{"compound": "diamond cubic Si", "system": "sulfur substitutional, charge +1, spin 1/2, about C3v symmetry, nucleus: S with 4 Si at 2.42 to 2.46 Å, part of the defect, 2.45 Å from the atom with the most spin", "method": "hybrid DFT (HSE06)", "e²Qq/h of ³³S [MHz]": -0.43, "quadrupolar asymmetry parameter η_Q": 0.00, "Voronoi atomic spin population ρ [electrons]": 0.042, "N_s↑ − N_s↓ in the atom's PAW sphere [electrons]": 0.058, "N_p↑ − N_p↓ in the atom's PAW sphere [electrons]": -0.020, "d-orbital spin population in the atom's PAW sphere [electrons]": 0.001}